Computed values

[DFT-r2SCAN] ordered ZnSe₀.₂S₀.₈ (space group P3m1, #156): elastic constant (C11) = 123 GPa, elastic constant (C12) = 56.4 GPa, elastic constant (C13) = 43.2 GPa, elastic constant (C33) = 147 GPa, elastic constant (C44) = 28.2 GPa, elastic constant (C14) = -0.4 GPa
[DFT-r2SCAN] YScO₂(O₂) (space group Cm, #8): elastic constant (C11) = 279 GPa, elastic constant (C12) = 145 GPa, elastic constant (C13) = 119 GPa, elastic constant (C22) = 242 GPa, elastic constant (C23) = 132 GPa, elastic constant (C33) = 244 GPa